formula & symmetry & system & theory & remark & γ_surf [J m⁻²] \\
\hline
trigonal Te & P3121 & (0001) surface, 4.0 Å film & SevenNet-l3i5 (machine-learned potential) & - & 0.14 \\
Ca₂CdO₃ & P3̄m1 & (101̄0)-oriented surface, slab thickness = 8.8 Å & PBEsol & - & 1.80 \\
SrCuBiS3 & P21/m & (010) surface, 5.9 Å film & vdW-DF2 & doubtful: it includes the strain energy of another functional's geometry & 0.65 \\
Y₆PdCu₅ & Cmmm & (010)-oriented surface, slab thickness = 14.6 Å & BEEF-vdW & doubtful: it includes the strain energy of another functional's geometry & 1.15 \\
Co7Pt6 & R-3m & (10-11) surface, 8.1 Å film & r2SCAN & - & 1.94 \\
Ca₅Ag₄Zn & P4/mmm & (110)-oriented surface, slab thickness = 5.2 Å & MACE-MPA-0 (machine-learned potential) & - & 0.51 \\
Zn₂In₃ & P4/mbm & (100)-oriented surface, slab thickness = 3.6 Å & LDA & - & 0.90 \\
Hf₃TiIn & Cmcm & (001)-oriented surface, slab thickness = 6.5 Å & PET-OMAD-S (machine-learned potential) & - & 1.60 \\
LuPb₂ & I4/mmm & (101)-oriented surface, slab thickness = 14.5 Å & r²SCAN+rVV10+SOC & - & 0.75 \\
BaRh₂In₅ & Immm & (010)-oriented surface, slab thickness = 15.6 Å & PET-OMAD-S (machine-learned potential) & - & 0.89 \\
SrCu₄Ga₄ & I4/m & (101)-oriented surface, slab thickness = 7.9 Å & r2SCAN & - & 1.06 \\
MoMn₂Al & P4/mmm & (110)-oriented surface, slab thickness = 8.3 Å & vdW-DF-C09 & doubtful: it includes the strain energy of another functional's geometry & 2.82 \\